Computed values

MACE-MPA-0 (machine-learned potential) predicts that Y4HfAu5 (P4/mmm) has a formation energy per atom of -0.77 eV atom⁻¹.
r²SCAN predicts that TaMnC (P-62m) has a formation energy per atom of -0.18 eV atom⁻¹.
r2SCAN+D3(BJ) predicts that C6H6INO (P2_1) has a formation energy per atom of -0.17 eV atom⁻¹.
MACE-MPA-0 (machine-learned potential) gives GdCu2O4 (I41/a) a formation energy per atom of -1.79 eV atom⁻¹.
HSE06+D3(BJ) predicts that Hf2TaS2Se4 (Cm) (remark: doubtful: it includes the strain energy of another functional's geometry) has a formation energy per atom of -1.38 eV atom⁻¹.
GGA-PBEsol predicts that Co2Ag2Sn3 (Amm2) has a formation energy per atom of 0.22 eV atom⁻¹.
GGA-PBEsol gives HfFeRhTl (F-43m) a formation energy per atom of -0.21 eV atom⁻¹.
HSE predicts that Cu2CdGeSe3Te (Cm) (remark: doubtful: it includes the strain energy of another functional's geometry) has a formation energy per atom of -0.42 eV atom⁻¹.
BLYP gives SrNb2O6 (P-31m) a formation energy per atom of -3.02 eV atom⁻¹.
rVV10 predicts that Nb6MoPd (Cmmm) (remark: doubtful: it includes the strain energy of another functional's geometry) has a formation energy per atom of -0.10 eV atom⁻¹.
SevenNet-0 (machine-learned potential) gives Na2Zn7Al (P-4m2) a formation energy per atom of -0.01 eV atom⁻¹.
r²SCAN gives Ba6HfTi3O14 (Amm2) a formation energy per atom of -3.44 eV atom⁻¹.
LAK predicts that Na2TlAsO4 (I-42m) has a formation energy per atom of -1.74 eV atom⁻¹.
GGA-PBEsol predicts that Pb5Mg2Se2Te5 (R3m) has a formation energy per atom of -0.54 eV atom⁻¹.
r²SCAN gives In2Al4As3Sb3 (P3m1) a formation energy per atom of -0.34 eV atom⁻¹.
HSE predicts that Cu5Hg2Al (I4/mmm) has a formation energy per atom of -0.04 eV atom⁻¹.
LDA predicts that Ag3InSnBi (R3) (remark: doubtful: it includes the strain energy of another functional's geometry) has a formation energy per atom of 0.09 eV atom⁻¹.
LDA predicts that MgZrSc5Sn (Amm2) (remark: doubtful: it includes the strain energy of another functional's geometry) has a formation energy per atom of -0.20 eV atom⁻¹.
HSE gives TlNiGaF6 (P312) (remark: doubtful: it includes the strain energy of another functional's geometry) a formation energy per atom of -2.51 eV atom⁻¹.
HSE predicts that Nb8Pd (Fmmm) has a formation energy per atom of -0.07 eV atom⁻¹.
GGA-PBEsol gives Cr4Mg (I4/m) a formation energy per atom of 0.35 eV atom⁻¹.
r²SCAN gives BaCrFeP2O8 (R3) a formation energy per atom of -2.47 eV atom⁻¹.
GGA-PBEsol gives LaAu2AlO4 (C2/m) a formation energy per atom of -1.93 eV atom⁻¹.
mBEEF predicts that Mg4Rh2CoAu (R-3m) (remark: doubtful: it includes the strain energy of another functional's geometry) has a formation energy per atom of -0.50 eV atom⁻¹.
WC gives K2SrPbSi2O7 (P3) (remark: doubtful: it includes the strain energy of another functional's geometry) a formation energy per atom of -2.41 eV atom⁻¹.
r2SCAN+SOC gives HfTiTa2Si4 (Pmmm) a formation energy per atom of -0.35 eV atom⁻¹.
r²SCAN predicts that Ru6AlSi (P4/mmm) has a formation energy per atom of 0.03 eV atom⁻¹.
r²SCAN gives In4AlP4Sb (R3m) a formation energy per atom of -0.35 eV atom⁻¹.
mBEEF gives Fe3Co4Ga (P4/mmm) (remark: doubtful: it includes the strain energy of another functional's geometry) a formation energy per atom of -0.31 eV atom⁻¹.
r²SCAN predicts that Co4In3Ni3 (P3m1) has a formation energy per atom of 0.40 eV atom⁻¹.
GGA-PBEsol gives K5PtAgO2 (P4/mmm) a formation energy per atom of -0.65 eV atom⁻¹.
HSE predicts that ScAg2AsS4 (P2/m) has a formation energy per atom of -0.70 eV atom⁻¹.